DFT results

- one iridium atom incorporated on the nickel sublattice of NiSi2 at 0.7 Å below the silicon-terminated (111) face: RPBE on rescaled rev-vdW-DF2 geometries (remark: the same calculation in rev-vdW-DF2 missed its lab check on pure metals) ΔE for host + Ir(s) → host with Ir replacing one Ni + Ni(s, ferromagnetic) -0.56 eV, impurity segregation energy, E(this site) − E(same site type 3.8 Å deep) 0.18 eV
- P (space group Cmce), black-phosphorus-type structure, axes a < c < b, in shear on (010) along [101], other stresses relaxed: r2SCAN+rVV10 elastic strain energy per atom at a shear strain of 15.8% 7.7 meV atom⁻¹, elastic strain energy per atom at a shear strain of 17.5% 9.2 meV atom⁻¹
- bixbyite In2O3, In vacancy complexed with In-site Ti (V(In)–Ti(In)), In sites with 6 O ligands, mean bond length 2.18 Å, and 6 O ligands, mean bond length 2.19 Å, net spin moment 2 μB when the charge is +2 and 1 μB when it is +1: DFT-r2SCAN (remark: the same atoms are lower as another defect; one charge would lose its carrier to a band; such values missed their lab check) effective vibrational energy ħΩ of the charge +2 state along the +2/+1 configuration coordinate 22 meV, Franck–Condon shift dFC in charge state +1, from the geometry of charge state +2 0.63 eV, S (q = +1, from the q = +2 geometry) 17, effective vibrational energy ħΩ of the charge +1 state along the +2/+1 configuration coordinate 29 meV, 0 K emission peak width (FWHM) for capture of a CBM electron by the +2 charge state 0.41 eV
- cubic ZnSe (space group F-43m), pure shear stress on the (111) plane in the [11-2] direction: DFT-PBEsol (remark: not checked against measurements; another distortion may set in much earlier) engineering shear strain γ at the ideal shear strength 49 %
- As_2O≡Ga• centre near the interface of Al2O3 on cation-terminated In0.5Ga0.5As(001), 0.5 Å into the In0.5Ga0.5As from interface 1, the upper cation-terminated (001) face of In0.5Ga0.5As against Al2O3, total charge 0, reaction: among the atoms of Ga-H + HCl, a step that breaks Cl-H and forms In-Cl, Al-O and H-H: r2SCAN+rVV10 (remark: one path at one site in one model; the H2 is bound to the site; the products have a lower arrangement; not checked against measurements) energy of the final configuration relative to an isolated uncharged passivated centre and one HCl molecule in vacuum -0.40 eV
- amorphous In-Ga oxide (In:Ga = 2:1), In atom (neighbours O at 2.06, 2.08, 2.10, 2.18 and 2.18 Å; nearest metal Ga at 3.01 Å; 3.03 Å from the defect) at interstitial H (charge +1; as a hydroxyl; nearest metals In at 2.5 Å, In at 2.6 Å, In at 2.8 Å, Ga at 2.9 Å and In at 3.0 Å): DFT-r2SCAN (remark: not checked against measurements; a learned potential made the glass; includes a lasting rearrangement of the glass; without the cell's charged background, about 0.2 eV higher per unit of positive charge; with the core hole its sign may differ) initial-state In 1s core-level shift (CLS) from the mean In binding energy in the defect-free film -0.30 eV, ΔEB(In 1s, initial state) with respect to the same site in the defect-free cell 0.16 eV
- α-cristobalite SiO2(101) with 4.9 NH2 per nm², surface N atom (bonded to H and Si, and to Al of the adsorbate; 0.1 Å below the adsorbate-free surface's top heavy atom) beside the adsorbed product of the step N-H* + AlMe2(OiPr) → N-AlMe(OiPr)* + CH4, coverage 0.61 per nm²: r2SCAN on r2SCAN+rVV10 geometries (remark: one of several forms of this termination; the surface is metastable, as it has a lower form; the product may have lower forms) initial-state Bader charge of N (no core hole) -1.95 e, net Bader charge of the core-ionized nitrogen atom, core-hole charge included -1.51 e
- wurtzite AlN (space group P63mc), Ta on Al's site, net spin 2 μB at charge 0 and 3 μB at charge -1: HISS (remark: such values missed their lab check) vertical absorption energy for exciting an electron from the defect at charge -1 to the conduction band 2.11 eV, vertical transition energy for radiative hole capture, initial charge state -1 4.51 eV